First-principles data

[r2SCAN+rVV10] SrSeO3 (P21/c), self-trapped hole: polaron self-trapping energy = 0.68 eV, trap level above the valence band edge = 1.72 eV, lattice deformation energy = 1.04 eV
[r2SCAN with HSE06 band edges] AgInS₂O₈ (No. 12), point defect F_{O}, Wyckoff 4i, x = 0.27, y = 0, z = 0.11, growth conditions giving the defect its lowest formation energy: formation energy for E_F in the middle of the band gap = 1.52 eV
[r2SCAN with HSE06 band edges] magnesium orthovanadate (Mg₃V₂O₈) (No. 166), point defect Hᵢ, Δμ at the growth limit of lowest defect ΔH_f: formation energy for E_F in the middle of the band gap = 0.06 eV
[r2SCAN with HSE06 band edges] hexagonal rubidium magnesium fluoride, point defect Mgᵢ, Δμ at the growth limit of lowest defect ΔH_f (remark: further charges may be stable): ΔE_f(q = +2) with the Fermi energy at the VBM = -8.90 eV, ΔE_f(q = +1) with the Fermi energy at the VBM = -2.10 eV, ΔE_f(q = 0) with the Fermi energy at the VBM = 6.00 eV
[r2SCAN with HSE06 band edges] Pb2(SO4)F2 (C2/c), O on F's site: emission linewidth at 300 K for electron capture by the 0 charge state = 0.67 eV
[r²SCAN] Sc4Mg3Ga (P4/mmm), (100) surface, ending in Mg3Ga over 4 Sc: workfunction = 3.57 eV
[r2SCAN+rVV10] Hg₂MgS₃ (No. 44), (1 1 0) slab, terminated by half a layer of Mg, with S beneath: displacement of surface magnesium atoms away from the middle of the slab = -1.70 angstrom
[r²SCAN] Al₃IrNiCoZr₃ (No. 174), (101̄0) slab, ZrNiAl-terminated, with Al and Co beneath: workfunction = 4.31 eV